Computed values

* ZnHfO3 [R-3c]: r2SCAN density 8.21 g/cc, decomposition energy ΔEd (compound minus competing phases) 79 meV/atom, cohesion energy 6.13 eV per atom
* Be1 Cu2 Ge1 S4 [I-42m]: DD-r²SCANH with spin-orbit coupling DD-r2SCANH minimum direct gap minus fundamental gap 0.09 eV
* rock-salt PbSe [Fm-3m]: r²SCAN+rVV10 modulus of rigidity 31 GPa, Young's modulus 77 GPa [experimental value: shear modulus 25.4 GPa, Young's modulus 64.3 GPa (polycrystal, resonant ultrasound spectroscopy)]
* U3Ni2Si7 (uranium nickel silicide) [Pm]: r2SCAN ΔEf -0.51 eV per atom
* In1 Sb1 Se1 [Pm]: r2SCAN average volume per atom 35.0 Å3/atom
* CuV2O6 [P-1], start: r²SCAN: spin-polarised G₀W₀@r²SCAN (with r²SCAN+U's spin-orbit coupling added) spin–orbit-corrected G₀W₀(r²SCAN) bandgap 2.72 eV, conduction band edge spin splitting (r2SCAN+G0W0 with SOC) 0.00 eV, r2SCAN+G0W0+SOC separation between the conduction band edge and the lowest unoccupied d state 0.00 eV
* Ti2SiN [P63/mmc], (0001) surface, slab: large: r2SCAN F adsorption energy (r2SCAN) -3.03 eV
* LuFe4B (lutetium iron boride) [P6/mmm]: r2SCAN net magnetization 1.40 Bohr magnetons per atom [experimental value: saturation moment per atom 0.87 μB (CeCo4B type, 4.2 K)]
* YSc15Ge32 (yttrium scandium germanide) [Cm]: r2SCAN K0 85 GPa
* L12 Mg3In [Pm-3m], (100) surface: r2SCAN surface energy 0.80 J m⁻²
* cadmium hafnate [R-3]: r2SCAN optical dielectric constant calculated with r2SCAN 4.29
* K2SnP2 [Ibam], gap: HSE06, wavelength: 589, thickness: 500: r²SCAN+rVV10 with independent particles and HSE06's gap spread in the absorption edge across light polarizations 0.14 eV, absorption coefficient at 589 nm 0.00 per μm, maximum theoretical power conversion efficiency (PCE) of a solar absorber layer 500 nm thick 11.3 %, high-frequency dielectric constant ε∞ in the independent-particle approximation 5.80